Crystal, System, Functional, Remark, QCC C_Q for In-115 [MHz]
non-crystalline In–Ga–Zn oxide with [In]:[Ga]:[Zn] = 3:2:1, "In atom (bonded to 6 O; 2.60 Å from the defect) at interstitial H (charge -1; as a hydroxyl; nearest metals Ga at 2.6 Å, Ga at 2.6 Å, In at 2.6 Å, Ga at 2.6 Å and In at 2.7 Å)", LAK on r2SCAN geometries, "such values missed their lab check, which had only other elements; a learned potential made the glass; it may ionize in a larger cell; metals trap two of the electrons, and in HSE06 such forms are almost never as stable as charge +1; the sign means little, as η is near 1", 229